Computed values

HfRe₂ (P6₃/mmc), r2SCAN lattice parameters and atomic positions; HSE06; mean Fermi velocity vF: 5.43 ×10⁵ m/s
W(110) (clean surface), surface W atom (bonded to 10 W, and to C and W of the adsorbate; level with the adsorbate-free surface's top heavy atom; one of 2 alike) beside the adsorbed product of the step W(CO)6 → W(CO)5* + CO*, adsorbed at a surface density of 0.88 × 10¹⁴ per cm²; r2SCAN ΔSCF on r2SCAN+rVV10 geometries (remark: its lab check passed, but had no case like this; the product may have lower forms); W 4f7/2 XPS peak position on a Fermi-referenced binding-energy scale calibrated with one measured line: 31.18 eV; ΔEB(W 4f7/2) relative to the substrate line: -0.21 eV; initial-state contribution to the substrate-referenced tungsten 4f7/2 binding-energy shift: -0.14 eV; W 4f7/2 final-state shift vs. the substrate line: -0.07 eV
InGaZnO₄ (amorphous, quench rate = 3 K/ps), In atom (bonded to 5 O at 2.03 to 2.27 Å), melt-quench model no. 3, without defects; r2SCAN with semicore states (remark: such values missed their lab check, which had only other elements; a learned potential made the glass); nuclear quadrupole interaction constant C_Q(¹¹⁵In): -339 MHz
Al₇BN₈ (Cm), interstitial H atom (Hᵢ), ordered alloy; r2SCAN with HSE06 band edges (remark: a lower state may be missing); highest stable defect charge state: 1 e; lowest thermodynamically stable charge state: -1 e